Computed values

We ran MACE-MPA-0 (machine-learned potential) on CsPbI₃ in Pm3̄m and found that its aggregate compressional wave velocity V_P is 2.362 km s⁻¹, its polycrystalline transverse sound velocity is 1.241 km s⁻¹ and its Debye temperature from elastic constants is 110.3 K.

When Sr₂GaBiO₆ in Fm3̄m is calculated with PET-OMat-S (machine-learned potential), the aggregate compressional wave velocity V_P is 5.740 km s⁻¹, the polycrystalline transverse sound velocity is 3.236 km s⁻¹ and the Debye temperature from elastic constants is 447.5 K.

When V₄N in Pm3̄m is calculated with PET-MAD-S 1.6 (machine-learned potential), the aggregate compressional wave velocity V_P is 6.049 km s⁻¹, the polycrystalline transverse sound velocity is 1.243 km s⁻¹ and the Debye temperature from elastic constants is 184.9 K.

When AgRu₃ in Pm3̄m is calculated with LDA (remark: doubtful), the aggregate compressional wave velocity V_P is 6.060 km s⁻¹, the polycrystalline transverse sound velocity is 3.104 km s⁻¹ and the Debye temperature from elastic constants is 430.9 K.

When Cr₃InN in Pm3̄m is calculated with MACE-MPA-0 (machine-learned potential), the aggregate compressional wave velocity V_P is 5.206 km s⁻¹, the polycrystalline transverse sound velocity is 2.933 km s⁻¹ and the Debye temperature from elastic constants is 422.8 K.

We ran LDA on GaAl₂AsSb₂ in Cm and found that its aggregate compressional wave velocity V_P is 4.831 km s⁻¹, its polycrystalline transverse sound velocity is 2.770 km s⁻¹ and its Debye temperature from elastic constants is 308.9 K.

When L12 TiPd3 in Pm-3m is calculated with MACE-MPA-0 (machine-learned potential), the aggregate compressional wave velocity V_P is 5.654 km s⁻¹, the polycrystalline transverse sound velocity is 3.092 km s⁻¹ and the Debye temperature from elastic constants is 415.1 K.

When BaPt2 in Fd-3m is calculated with MACE-MPA-0 (machine-learned potential), the aggregate compressional wave velocity V_P is 3.293 km s⁻¹, the polycrystalline transverse sound velocity is 1.661 km s⁻¹ and the Debye temperature from elastic constants is 197.5 K.

When CuSe in F4̄3m is calculated with SevenNet-0 (machine-learned potential), the aggregate compressional wave velocity V_P is 4.001 km s⁻¹, the polycrystalline transverse sound velocity is 1.597 km s⁻¹ and the Debye temperature from elastic constants is 195.7 K.

We ran MACE-MPA-0 (machine-learned potential) on NaLaTi₂O₆ in Fm3̄m and found that its aggregate compressional wave velocity V_P is 8.132 km s⁻¹, its polycrystalline transverse sound velocity is 4.559 km s⁻¹ and its Debye temperature from elastic constants is 661.6 K.

When half-Heusler ScPtSb in F-43m is calculated with MACE-MPA-0 (machine-learned potential), the aggregate compressional wave velocity V_P is 4.414 km s⁻¹, the polycrystalline transverse sound velocity is 2.323 km s⁻¹ and the Debye temperature from elastic constants is 277.7 K.

When Au₃Pd in Pm3̄m (with the lattice vectors of Au₃Cu) is calculated with PET-OMAD-S (machine-learned potential), the aggregate compressional wave velocity V_P is 3.800 km s⁻¹, the polycrystalline transverse sound velocity is 1.515 km s⁻¹ and the Debye temperature from elastic constants is 204.4 K.

We ran MACE-MPA-0 (machine-learned potential) on K₂AgCoF₆ in Fm3̄m and found that its aggregate compressional wave velocity V_P is 3.742 km s⁻¹, its polycrystalline transverse sound velocity is 1.848 km s⁻¹ and its Debye temperature from elastic constants is 243.8 K.

In experiments on SnTe (Fm-3m), the longitudinal speed of sound is 3250 m/s (ultrasonic pulse echo), the transverse speed of sound is 1838 m/s and the Debye temperature is 130 K (calorimetric, specific heat). We ran PET-MAD-S 1.6 (machine-learned potential) on beta-SnTe and found that its aggregate compressional wave velocity V_P is 3.219 km s⁻¹, its polycrystalline transverse sound velocity is 1.799 km s⁻¹ and its Debye temperature from elastic constants is 186.7 K.

We ran r2SCAN on SrAl₂ in Fd3̄m (with the lattice vectors of BaAl₂) and found that its aggregate compressional wave velocity V_P is 5.059 km s⁻¹ and its Debye temperature from elastic constants is 361.4 K.

In the lab, C (diamond, Fd-3m) shows a longitudinal speed of sound of 18000 m/s, or 18 km/s, a transverse speed of sound of 12300 m/s and a Debye temperature of 2200 K (approximate). We ran PBEsol on C in Ia3̄ and found that its aggregate compressional wave velocity V_P is 17.59 km s⁻¹, its polycrystalline transverse sound velocity is 12.14 km s⁻¹ and its Debye temperature from elastic constants is 2226 K.